Calculations on monoclinic Ag4SiSe4 (space group Cm, #8) with HSE06 hybrid DFT yield an average electron effective mass of 0.23 m₀.

With DFT (PBEsol), we obtain for orthorhombic GdTi2Ir2 (space group Fmmm, #69) an atomic volume of 18.9 Å3/atom.

With rev-vdW-DF2, we obtain for an isolated sheet of monoclinic Nb7S12 (space group C2/m, #12) (number of layers: 1) a cleavage energy E_cl of 0.42 J/m².

Calculations on Bi substituting for Sn (6-fold site) in YV6Sn6 (space group P6/mmm) (1 in 18) with r2SCAN+SOC yield a mean density of states in a window of roughly ±0.4 eV centred on E_F of 0.569 states/eV per atom.

With HSE06 hybrid DFT, we obtain for a Se substitutional on S in trigonal Ba2SH2 (space group P-3m1, #164) (site fraction 1/6) a substitutional energy of 0.08 eV.

Calculations on a Pb substitutional on Sb in hexagonal Zr5FeSb3 (space group P63/mcm, #193) (site fraction 1/12) with PBEsol+DMFT (remark: doubtful: the cell may not be fully relaxed) yield a largest long-lived d-shell local moment in the paramagnetic state of 0.998 Bohr magnetons.

Calculations on a neutral Sb-on-Ni antisite (site 2 of 3) in Ca2Ni4InSb3 (space group P-4m2) (30-atom cell, from the pure elements) with DFT (PBEsol) yield a formation energy of 1.83 eV.

Calculations on an Au substitutional on Co in tetragonal CoNi3Al4 (space group P4/mmm, #123) (site fraction 1/8) with optB88-vdW (remark: doubtful: it includes the strain energy of another functional's geometry) yield a substitutional energy of 1.20 eV.